{"compound": "ordered Ga0.2Al0.8N", "space_group": "I4/m, tetragonal", "system": "under 4 GPa pressure", "method": "PET-OMat-S+D3(BJ) (machine-learned potential)", "lattice thermal conductivity (κ_xx + κ_yy + κ_zz)/3 at 300 K [W/(m K)]": 31.61, "κ_lat ⊥ c at 300 K [W/(m K)]": 29.54, "κ_ph ∥ c at 300 K [W/(m K)]": 35.77, "isotropic average of the lattice thermal conductivity tensor at 300 K in the absence of isotopic disorder [W/(m K)]": 31.86}